{"formula": "C at the Σ13 (431)[-111] symmetric tilt grain boundary in bcc W", "case": "one solute atom per 1.02 nm²", "xc": "RPBE", "remark": "only its sign in r2SCAN was checked against measurements", "change in Griffith work of interfacial separation per solute atom (Rice-Wang, negative if embrittling), solute kept at the site where cleavage finds it [eV]": 0.18}
{"formula": "zinc-blende SiGe", "case": "Co incorporated on the Si sublattice (Co_{Si}), an ordered alloy, charge 0, spin 1/2, about C3v symmetry", "xc": "r2SCAN on HSE06 geometries", "remark": "may be spin-contaminated", "total cobalt spin population [electrons]": 1.61, "total germanium spin population [electrons]": -0.43, "total silicon spin population [electrons]": -0.19}